Computed values

We ran r2SCAN+U on the (001) facet of AuO6SbW (space group C2) (on: cation) and found that its H2O adsorption energy at a metal or metalloid cation site is -1.42 eV, its NH3 adsorption energy at a metal or metalloid cation site is -2.21 eV and its adsorption energy difference (H2O minus NH3) at a metal or metalloid cation site is 0.79 eV.
When the (010) surface of ZrTi5O12 (space group Cm) (on: cation) is calculated with r²SCAN, the H2O adsorption energy at a metal or metalloid cation site is -1.02 eV, the NH3 adsorption energy at a metal or metalloid cation site is -1.25 eV and the adsorption energy difference (H2O minus NH3) at a metal or metalloid cation site is 0.23 eV.
When the (110) facet of IrO4V (space group Cmcm) (on: cation) is calculated with r2SCAN+U (remark: with the H2O split), the H2O adsorption energy at a metal or metalloid cation site is -3.28 eV and the adsorption energy difference (H2O minus NH3) at a metal or metalloid cation site is -1.07 eV.
We ran r2SCAN+U on the (001) surface of Ni27Os2O30 (space group P-1) (on: cation) (remark: with the H2O split) and found that its H2O adsorption energy at a metal or metalloid cation site is -1.01 eV and its adsorption energy difference (CO minus H2O) at a metal or metalloid cation site is -2.57 eV.
When the (10-4) facet of Magnéli phase O17Ti9 is calculated with r2SCAN+U, the H2O adsorption energy at a metal or metalloid cation site is -1.62 eV, the NH3 adsorption energy at a metal or metalloid cation site is -1.67 eV and the adsorption energy difference (H2O minus NH3) at a metal or metalloid cation site is 0.05 eV.
We ran r2SCAN+U on the (100) facet of silver molybdate (space group Fd-3m) (on: cation) and found that its H2O adsorption energy at a metal or metalloid cation site is -0.55 eV, its NH3 adsorption energy at a metal or metalloid cation site is -0.81 eV and its adsorption energy difference (H2O minus NH3) at a metal or metalloid cation site is 0.26 eV.
We ran r2SCAN+U on the (100) facet of Cr5O12 (space group Pbcn) (on: cation) and found that its H2O adsorption energy at a metal or metalloid cation site is -1.59 eV, its NH3 adsorption energy at a metal or metalloid cation site is -2.06 eV and its adsorption energy difference (H2O minus NH3) at a metal or metalloid cation site is 0.47 eV.
We ran r2SCAN+U on the (001) surface of TiNb2O7 (space group C2/m) (on: cation) and found that its H2O adsorption energy at a metal or metalloid cation site is -0.63 eV, its NH3 adsorption energy at a metal or metalloid cation site is -0.83 eV and its adsorption energy difference (H2O minus NH3) at a metal or metalloid cation site is 0.20 eV.